- ordered Ga0.875Al0.125As [No. 216], Bi dopant on a Ga site, ordered alloy, Wyckoff position 4a, coordinated by 4 As at an average distance of 2.46 Å: DD-RSH-CAM most positive thermodynamically stable charge state 2 e, lowest charge state that is stable 0.00 e